Computed values

## a free-standing (101) film of 6 cation layers cut from tetragonal (P42/nmc) Hf0.5Zr0.5O2, indexed on a 3.6 × 3.6 × 5.2 Å cell, Hf and Zr in alternate planes, bare, doped with 1 Ba for Hf and 1 O vacancy per 45 Å² cell, dopants in the outermost cation layer
r2SCAN on r2SCAN+rVV10 geometries results
remark: not checked against measurements; the doped film is only metastable
E_sol per Ba (rocksalt BaO → monoclinic HfO2): -1.914 eV per Ba
Δ(E_vac,near − E_vac,far) on doping (faces near to and far from the dopants): -1.23 eV